Computed values

Formula & Symmetry & Case & Method & Remark & Result \\
\hline
CdGeP$_2$ chalcopyrite & - & Ge-on-Cd antisite & r²SCAN with HSE06 band edges & - & ZPL of the conduction-band-to-defect transition (initial charge state +2) 0.93 eV; relaxation energy for electron capture in charge state +2 0.23 eV; average phonon energy ⟨ħω⟩ for electron trapping at a defect of charge +2 27 meV; lower bound to the Huang-Rhys S factor for electron capture at a centre in charge state +2 8.5; classical barrier for nonradiative electron capture in the +2 charge state 0.53 eV; E$_{em}$ (radiative e⁻ capture, initial charge +2) 0.70 eV \\
BaSrMnWO6 (110) surface & F-43m, No. 216 & terminated by 2 O, with BaSrMnWO2 beneath & r²SCAN+U & - & energy of occupied surface states above the valence band maximum 0.35 eV; isotropic part of the surface stress tensor (positive for tension) 0.9 N/m \\
Cr2S3 & P-31c & (10-10) surface, ending in Cr3S4 over Cr2S4, from the bulk band edges & HSE06 hybrid DFT & - & CBM depth below vacuum 5.1 eV \\
YPS & Pnma & As on S's site, site 4c at 0.49 0.25 0.69 & r²SCAN with HSE06 band edges & - & (+/0) level relative to the valence band maximum 0.06 eV; donor ionization energy (+/0) 0.84 eV; acceptor ionization energy (0/-) 0.58 eV; (0/-) level's depth below the conduction band minimum 0.32 eV \\
Br3 C6 Ce5 & C2/m & (31$\bar{4}$) facet, terminated by 2 Ce, with CeC$_6$Br$_3$ beneath & r2SCAN meta-GGA & - & magnetic moment within the atomic spheres of the uppermost Ce atoms 0.95 Bohr magnetons \\
As1 Ca1 F1 Mg1 O4 & C2/c & Mg vacancy & r²SCAN with HSE06 band edges & - & PL band width W(300 K) for electron capture by the -1 state 0.82 eV \\
wurtzite-stannite Cu2ZnGeS4 & - & promethium dopant on a copper site, at the defect's most favorable μ limit & r²SCAN with HSE06 band edges & further charges may be stable & charge-state +2 formation energy (E$_F$ at the VB maximum) 1.76 eV; charge-state +1 formation energy (E$_F$ at the VB maximum) 2.80 eV; charge-state 0 formation energy (E$_F$ at the VB maximum) 3.65 eV \\
Ca1 O1 S1 Zn1 & P6$_3$mc & O-on-S antisite & HSE06 hybrid DFT & - & (0/2-) level relative to the valence band maximum 3.78 eV; (0/2-) level's depth below the conduction band minimum 0.26 eV \\